Computed values

## monoclinic hafnia, point defect Ti(i), net spin 0 μB at charge +4 and 1 μB at charge +3
HSE06 results
remark: the host also self-traps holes; such energies were too low in their lab check
vertical emission energy if radiative (hole capture at charge +3): 0.80 eV
vertical photoionization energy (hole release from charge +4): 3.48 eV